Simulation summary

[r2SCAN+rVV10//rev-vdW-DF2] adlayer of CuCp on Al/Cu-terminated θ-CuAl2(101), supercell area of 1.88 nm² (remark: not checked against measurements; at best metastable in rev-vdW-DF2): E_form per adsorbate (mean, 1.6 nm⁻², reference states Cu(s), CH4(g), H2(g)) = 5.77 eV, E_form per adsorbate (mean, 2.1 nm⁻², reference states Cu(s), CH4(g), H2(g)) = 5.83 eV, E_form per adsorbate (mean, 3.7 nm⁻², reference states Cu(s), CH4(g), H2(g)) = 6.08 eV
[optB88-vdW//rev-vdW-DF2] adlayer of Cp on Al-terminated D023-ZrAl3(110), supercell area of 2.45 nm² (remark: not checked against measurements): average formation energy per adsorbed species at 3.7 per square nanometre, relative to CH4 and H2 in the gas phase = 5.11 eV, average formation energy per adsorbed species at 4.1 per square nanometre, relative to CH4 and H2 in the gas phase = 5.20 eV, average formation energy per adsorbed species at 4.5 per square nanometre, relative to CH4 and H2 in the gas phase = 5.36 eV, average formation energy per adsorbed species at 4.9 per square nanometre, relative to CH4 and H2 in the gas phase = 5.56 eV
[RPBE//rev-vdW-DF2] rhodium (100) surface with adsorbed OH, supercell area of 1.16 nm² (remark: lies above a mixture of thinner and denser layers in rev-vdW-DF2): average formation energy per adsorbed species at 5.2 per square nanometre, relative to H2O and H2 in the gas phase = 0.00 eV, average formation energy per adsorbed species at 8.6 per square nanometre, relative to H2O and H2 in the gas phase = 0.13 eV